Computed values

We ran DFT (r2SCAN) on monoclinic Pt8NiAg in P2/m (remark: doubtful) and found that its bulk modulus is 240 GPa.
When cubic Y3InO in Pm-3m is calculated with DFT-PBEsol (remark: without LO-TO splitting), the highest zone-center phonon frequency is 407 cm-1.
When rhombohedral Au2CuSn in R3m (-0.5% biaxial strain in the (10-10) plane) is calculated with SevenNet-0 (machine-learned potential), the volume is 19.7 Å³/atom.
We ran hybrid DFT (HSE06) on Ta4Rh4Ga2BiSb in I-4 and found that its density is 11.94 g/cm³, its mean distance to the nearest neighbour is 2.575 Å, its lattice constant a is 6.074 Å, its lattice constant c is 12.11 Å and its mean distance from the Ta site to its 10 nearest neighbours is 2.872 Å.
When rhombohedral Cs3PS3 in R3m is calculated with DFT-PBEsol, the lowest optical phonon at the zone centre (negative if imaginary) is 41.99 cm⁻¹, the mean electronic relative permittivity is 4.188, the long-wavelength refractive index (mean over directions) is 2.046 and the birefringence (extraordinary less ordinary index) is -0.082.
When ZnHgTe2 in P3m1 (+1.5% biaxial strain in the (11-20) plane) is calculated with M08-SO, the theoretical band gap is 1.98 eV.
We ran DFT (r2SCAN) on monoclinic ordered Ta0.5Nb0.5As0.25P0.75 in Cm and found that its formation energy is -0.98 eV/atom.
When cubic Ag3SO4F in P-43m (at 4 GPa) is calculated with DFT-PBEsol (remark: without LO-TO splitting), the highest zone-center phonon frequency is 1040 cm-1.
We ran vdW-DF2 on trigonal WSnS2Se2 in P-3m1 and found that its lowest optical phonon at the zone centre (negative if imaginary) is 27.89 cm⁻¹.
When monoclinic HfMnFe6Al4 in C2/m is calculated with rMS-RPBEl, the density of states within about 0.4 eV of the Fermi level is 0.820 states/eV per atom, the spin polarisation near the Fermi level is -33.59 % and the largest spin moment on one atom is 2.528 μB.
When Lu3GaN in Pm-3m is calculated with rev-vdW-DF2, the density of states within about 0.2 eV of the Fermi level is 0.353 states/eV per atom.
We ran PET-MAD-S 1.6 (machine-learned potential) on monoclinic Hf2TiTe3H6 in Cm and found that its highest zone-centre vibration of the computed cell is 1286 cm⁻¹ and its energy of mixing from HfTeH2 and TiTeH2 in the R3m structure is -1.100 meV/atom.
When tetragonal Cs2HfCl4Br2 in I4/mmm is calculated with AM05 (remark: doubtful: it includes the strain energy of another functional's geometry), the formation energy is -1.91 eV/atom.
When tetragonal MgRuPd2 in P4/mmm is calculated with hybrid DFT (HSE06), the elastic constant C44 is 88.06 GPa.
When tetragonal AgScS2 in P-4m2 is calculated with hybrid DFT (HSE06), the theoretical smallest direct gap is 3.457 eV and the hole mass (harmonic mean over directions) is 1.086 m_e.
When AuAs in P21/m is calculated with WC, the density of states within about 0.2 eV of the Fermi level is 0.429 states/eV per atom and the mean Fermi velocity is 10.07 10⁵ m/s.